DFT results

At the DD-RSH-CAM level, the Pt_Ga defect in luzonite AlGa₃As₄ (#215) (alloy with ordered site occupancies) (remark: spin-orbit coupling matters here, and is left out; less sure for a partly filled d or f shell) shows a (1+/0) donor level above the valence band of 0.33 eV, a (1+/0) donor level below the conduction band of 1.56 eV, a (0/1-) acceptor level above the valence band of 0.83 eV, a (0/1-) acceptor level below the conduction band of 1.06 eV, a (1-/2-) double acceptor level above the valence band of 1.35 eV and a (1-/2-) double acceptor level below the conduction band of 0.54 eV.
At the optB86b-vdW on r²SCAN geometries level, La on Co's site in CoSi2 (Fm-3m) (rich limits set by the pure elements or spontaneous vacancies, ignoring other compounds) (remark: not checked against measurements) shows a heat of solution of bulk lanthanum at the Co-rich limit of 4.92 eV and a heat of solution of bulk lanthanum at the Si-rich limit of 3.57 eV.
At the HISS level, O_i near the SiO₂/Si-strained Si₀.₅Ge₀.₅(001) interface (host a-SiO₂, depth from interface 1: 2.4 Å, bonded neighbors: 2 Si at q = 0, 2 Si at q = -2) (remark: one site in one model; one charge is only metastable; includes a wider rearrangement of the stack; the defect moves or rebonds away from this site; not converged with the cell's size; its depth differs with its charge; the same calculation in HSE06 missed its lab check) shows an ε(0/-2) − E_VBM, Si₀.₅Ge₀.₅ of -0.55 eV and an ε(-1/-2) − E_VBM, Si₀.₅Ge₀.₅ of -1.09 eV.
According to r²SCAN+rVV10, the reaction H2O(g) + CH3* → OH* + CH4(g) (exchange with a surface group; the molecule's H atom bonds to the surface group's C atom, and the rest of the molecule stays on the surface) at a surface Ga atom on H/GaN(0001), with the reaction site excluded from the H coverage (three-quarters of the surface atoms H-terminated, an adjacent Ga among them, A = 1.05 nm² per cell) (remark: not checked against measurements) has an activation barrier from the adsorbed state of 0.82 eV, an ETS relative to separated reactants of -0.59 eV and a reverse barrier from the adsorbed products of 0.44 eV.
According to RPBE//r²SCAN+rVV10, the reaction HI(g) → I(surface) + 1/2 H2(g) on clean TiN(100) surface after uptake of 1.4 I atoms/nm² (0.71 nm² surface cell) (remark: not checked against measurements) has an average reaction energy from zero to this coverage of -1.45 eV.
At the RPBE on rescaled r²SCAN geometries level, interstitial N in PtAl2 (Fm-3m) (most stable site, N taken from NH3 with release of H2) (remark: not checked against measurements; the lowest interstitial has a host atom off its site, which may take a high barrier to reach; in the undisturbed crystal it would dissolve less, bind to vacancies much more strongly and perhaps move faster) shows a solution energy without ZPE correction of 1.72 eV and a ΔE_sol (with r2SCAN ZPE correction) of 1.30 eV.
At the RPBE//rev-vdW-DF2 level, the reaction AlH3(N(CH3)3)* → AlH3* + N(CH3)3* on Mo(110) precovered with 3.6 N(CH3)2 per nm² (surface cell area 1.12 nm²) (remark: the layer rearranges into a higher form than its reference, and a lower one may exist; it may split as it lands; no saddle, and the path may rise further) shows a proposed-path barrier height above the adsorbed initial state of 0.77 eV.
According to PBEsol ΔSCF on r²SCAN+rVV10 geometries, a surface Ta atom (bonded to 3 N, and to 2 Cl of the adsorbate; level with the adsorbate-free surface's top heavy atom) beside reacted MoO2Cl2 (split into ClMo (on Ta), 2 × O (on Ta) and Cl (on Ta)) on bare θ-TaN(0001), ending in Ta (adsorbate coverage of 1.12 per nm²) (remark: its lab check passed, but had no case like this; the surface is metastable, as it has a lower form; its calibration, in a metal, may not carry over; other products may be lower) has a Ta 4f7/2 binding energy (referenced to the Fermi level, calibrated to one measured line) of 23.01 eV.